DFT results

| Crystal | Case | Theory | Remark | IAO atomic charge of zinc in the electronic ground state [e] |
|---|---|---|---|---|
| a-Al2O3/a-InGaZnO4 stack | Zn atom (bonded to 4 O at 1.94 to 2.04 Å; 3.0 Å from the defect's centre; 6.7 Å into the amorphous InGaZnO4 from the other interface) at an O vacancy with added 2 H (charge +4; 6.3 Å into the amorphous InGaZnO4 from the interface) in a stack | HSE06 hybrid DFT | one small model of the interface; includes a wider rearrangement of the stack; an unsure alignment; the passivant doesn't stay bonded at the defect | 1.51 |